[LDA (VWN)] RbNaH2 (P4/mmm) (remark: doubtful: it includes the strain energy of another functional's geometry): energy relative to the composition-weighted average of NaH and RbH in their Fm-3m forms = 104.5 meV per atom